LDA gives zinc blende GaN doped with 50% Lu on the cation sites (unstressed, disorder represented by a single Ga24Lu24N48 quasirandom cell) (remark: not checked against measurements) a relative energy with respect to the wurtzite phase of 102.2 meV per formula unit. HSE06 on r²SCAN+rVV10 geometries predicts that rock-salt AlN doped with 41.7 at.% In (cation basis) (unstressed, disorder represented by a single Al28In20N48 quasirandom cell) (remark: the same calculation in r2SCAN+rVV10 missed its lab check) has a relative energy with respect to the wurtzite phase of 578.9 meV per formula unit. HSE06 on r²SCAN+rVV10 geometries predicts that Ca-doped zincblende Al0.75Sc0.25N (18.8% cation substitution) with charge-compensating vacancies on 6.25% of the N sites (unstressed, disorder represented by a single Al27Sc12Ca9N45 quasirandom cell) (remark: not checked against measurements) has a relative energy with respect to the wurtzite phase of 107.2 meV per formula unit. LDA predicts that rock salt Al0.67Sc0.33N with Be on 12.5% of the cation sites and compensating vacancies on 4.17% of the N sites (stress-free, one quasi-random Al26Sc16Be6N46 cell) (remark: the same calculation in r2SCAN+rVV10 missed its lab check) has a relative energy with respect to the wurtzite phase of 1.0 meV per formula unit.